First-principles data

| compound | space group | theory | result |
|---|---|---|---|
| La2Zn3In5 | Ibam | r2SCAN | d_NN(Zn–In) 2.57 Å; d_NN(La–In) 3.36 Å |
| SrVAsO6 | P-31c | r2SCAN | strontium electric field gradient (V_zz) -5.05 ×10²¹ V/m²; EFG asymmetry parameter η at the Sr site 0.00; abs(C_Q) for Sr 37.3 MHz; highest Sr NQR frequency 6.21 MHz; vanadium electric field gradient (V_zz) 1.04 ×10²¹ V/m²; EFG asymmetry parameter η at the V site 0.00 |
| cesium neodymium tetraphosphate (CsNdP4O12) | P21 | r2SCAN | mean Bader charge on cesium atoms 0.93 e; mean Bader charge on neodymium atoms 2.43 e; mean Bader charge on phosphorus atoms 3.87 e; mean Bader charge on oxygen atoms -1.57 e |
| Hf2CrRh | P4/mmm | r2SCAN | plasma frequency ω_p 3.75 eV; Fermi-surface rms average of v_F 4.34 ×10⁵ m/s; ρ_0λ product 16.2 ×10⁻¹⁶ Ω m²; lowest free-carrier plasma energy 2.72 eV; maximum Drude plasma frequency 4.17 eV; product of resistivity and electron mean free path along the most favourable axis 13.1 ×10⁻¹⁶ Ω m² |